Crystal & Space group & System & Theory & Hole mobility μh (full matrix elements) [cm²/(V s)] \\
\hline
ZnBe3Se4 & P-43m & carriers: holes & full matrix elements in PBEsol, on HSE06's bands & 120 \\